α-Ga₂O₃ (#167), temperature: 300 | DFT (r2SCAN) | r2SCAN BTE 4ph share of heat-carrying phonon scattering at T = 300 K 5 % | r2SCAN BTE mean free path Λ_50 at 50% thermal conductivity accumulation at 300 K 59.5 nm
K₃PdF₅ (#62) | DD-r2SCANH with spin-orbit coupling | computed bandgap energy 7.3 eV